DFT results

Calculations on LiHoSn in No. 186 with DFT-r2SCAN yield a C11 of 121 GPa, a C12 of 26.4 GPa, a C13 of 32.5 GPa, a C33 of 103 GPa and a C44 of 53.7 GPa.

With DFT-r2SCAN, we obtain for BaCu2(AsO4)2 in No. 14 a C46 of -0.6 GPa.